Calculated properties

r²SCAN+rVV10 run on otherwise H-terminated Ge(001)-(2×1) with a top layer of Si, reaction Cl* + H* → HCl(g) (recombinative desorption) with one atom from each of two neighbouring top atoms that aren't dimerised (SiH-Cl and SiH-H), 2.56 nm² slab cell finished: zero-point correction to the activation barrier = -0.09 eV, zero-point vibrational contribution to the energy of reaction to the separated products = -0.07 eV
r²SCAN+rVV10 run on otherwise hydrogen-passivated GaN(0001) with an in-plane strain of +3.0%, reaction CH3* + H* → CH4(g) (recombinative desorption) at two neighbouring top atoms (Ga-CH3 and Ga-H), 3/4 ML H, 1.11 nm² supercell finished: zero-point correction to the activation barrier = -0.08 eV, zero-point vibrational contribution to the energy of reaction to the separated products = 0.01 eV
r²SCAN+rVV10 run on SiO2 (amorphous, free surface OH: 1.4 nm⁻²), etch step (*O)2SiF2 + HF(g) + HF(g) → (*O)SiF3 + *OH + HF(g) (HF breaking the Si-O back bond, with a second HF as the proton's relay; once the site has reacted with 1 HF), at the Si atom initially bonded to two F (1.58, 1.58 Å) and two O (1.59, 1.60 Å), 1.60 Å bond cleaved, 1.45 nm² surface cell (remark: a lower adsorbed state, with the proton already passed, may exist; one patch of a glass that a learned potential made; one site of one small amorphous model; the surface is metastable, as it has a lower form) finished: vibrational zero-point correction to ΔE‡ with respect to the pre-reaction adsorption complex = -0.09 eV, ΔE_ZPE (coadsorption of both molecules, before reaction) = 0.17 eV
r²SCAN+rVV10 run on bare wurtzite ZnO(10-10), etch step CHF3(g) → CHF2 (on 1 O) + F (on 2 Zn) (CHF3 breaking its C-F bond), 1.34 nm² cell finished: vibrational zero-point correction to ΔE‡ with respect to the pre-reaction adsorption complex = -0.06 eV, ZPE correction to the transition-state energy relative to the separated reactants = -0.04 eV, zero-point energy term in the adsorption energy of the pre-reaction complex = 0.02 eV, zero-point vibrational energy (ZPVE) contribution to the reaction energy from isolated reactants to product = 0.01 eV